Within PBEsol on r2SCAN geometries, one impact of a neutral 35 eV Ar atom on unpassivated a-Al$_2$O$_3$ (normal incidence, impact line 0.79 Å from an O atom 0.6 Å below the top and 0.88 Å from an Al atom 1.2 Å below the top, slab at 0 K, at peak force on the projectile) (remark: not checked against measurements; one trajectory, not a mean; a learned potential made the glass) is found to have a potential energy V (zero for the slab at rest with the projectile far away) of 17.09 eV.
One impact of a neutral 50 eV Ar atom on rearranged configuration of F- and NH-bearing amorphous Si$_3$N$_4$ (30° from the surface normal, b = 0.63 Å from N (1.0 Å below top) and b = 1.27 Å from H (0.8 Å below top), T$_{slab}$ = 0 K, at the peak-force instant of the projectile) was studied in RPBE on r2SCAN geometries (remark: not checked against measurements; one trajectory, not a mean; a learned potential made the glass), where its potential energy V (zero for the slab at rest with the projectile far away) equals 14.24 eV.
Within r2SCAN+rVV10 on r2SCAN geometries, one impact of a neutral 50 eV Ar atom on adsorbate-free buckled-dimer Ge(100)-p(2×2) surface (θ$_i$ = 0°, aim point 0.1 Å off the centre of the largest gap between the top atoms, impact parameters 1.88 Å to Ge (1.6 Å below the top) and 0.26 Å to Ge (3.0 Å below the top), T = 0 K, at the instant of maximum force on the projectile) (remark: not checked against measurements; one trajectory, not a mean) is found to have a potential energy V (zero for the slab at rest with the projectile far away) of 33.01 eV.
One impact of a neutral 50 eV Ar atom on Si(111) fully capped with H on top Si sites, 7.8 nm⁻² of which have been exchanged for F (θ$_i$ = 0°, b = 1.72 Å from F at +1.6 Å and 1.72 Å from Si at 0 Å relative to the top, T$_{slab}$ = 0 K, at max force on the projectile) was studied in r2SCAN (remark: not checked against measurements; one trajectory, not a mean), where its potential energy V (zero for the slab at rest with the projectile far away) equals 24.59 eV.
Within PBEsol on r2SCAN geometries, one impact of a neutral 50 eV Ar atom on clean TiN(100) surface (incidence along the surface normal, lateral distance 0.63 Å to an N at the top and 1.49 Å to a Ti 0.2 Å below the top, slab temperature 0 K, at peak projectile force) (remark: not checked against measurements; one trajectory, not a mean) is found to have a potential energy V (zero for the slab at rest with the projectile far away) of 21.22 eV.
Within r2SCAN+rVV10 on r2SCAN geometries, one impact of a neutral 50 eV Ar atom on AlN(0001) surface with NH$_2$ on 75 % of the outermost Al atoms and NH$_3$ on the remaining 25 % (incident along the normal, on a line that passes 0.88 Å from H 0.5 Å above the top and 0.77 Å from H 0.3 Å above the top, slab at 0 K, at the moment of the greatest force on the projectile) (remark: not checked against measurements; one trajectory, not a mean) is found to have a potential energy V (zero for the slab at rest with the projectile far away) of 13.49 eV.
Within r2SCAN+rVV10 on r2SCAN geometries, one impact of a neutral 15 eV Ar atom on Mo(110), with half a layer of O in threefold hollows (2×1) (incident along the normal, aimed at a point 0.1 Å from the highest atom, which is O, on a line that passes 0.10 Å from O 1.1 Å above the top and 1.65 Å from Mo at the top, slab at 0 K, at the moment of the greatest force on the projectile) (remark: not checked against measurements; one trajectory, not a mean) is found to have a potential energy V (zero for the slab at rest with the projectile far away) of 6.77 eV.
Within RPBE on r2SCAN geometries, one impact of a neutral 25 eV Ar atom on fluorinated monoclinic HfO$_2$(-111) surface with 18.3 F atoms per nm² (incident at 75° from the normal, on a line that passes 0.66 Å from F 1.8 Å above the top and 1.29 Å from F 1.0 Å above the top, slab at 0 K, at the moment of the greatest force on the projectile) (remark: not checked against measurements; one trajectory, not a mean) is found to have a potential energy V (zero for the slab at rest with the projectile far away) of 5.64 eV.